DFT results

alpha-Al2O3 (space group R-3c), N on O's site next to Zn on Al's site, charge 0, spin 1, about C1 symmetry, nucleus: Al with 5 O at 1.84 to 1.96 Å and 1 N at 1.94 Å, 1.94 Å from the atom with the most spin / PBEsol on HSE06 geometries / ²⁷Al C_Q: -3.30 MHz / Voronoi spin population of the atom: 0.008 electrons
Ta(110) with a terrace F coverage of 0.8 nm⁻², etch step *TaF + *F → TaF2(g) (the Ta is an adatom, and takes F from the terrace), 1.23 nm² surface cell / transition-state theory on RPBE//r²SCAN+rVV10 (remark: not checked against measurements; a higher saddle may lie on the way; its electronic state is in doubt; the products lie above the transition state) / base-10 logarithm of the rate constant over the barrier, in s⁻¹, at 25 °C: 1.5 / base-10 logarithm of the rate constant over the barrier, in s⁻¹, at 250 °C: 6.1 / base-10 logarithm of the rate constant over the barrier, in s⁻¹, at 600 °C: 8.5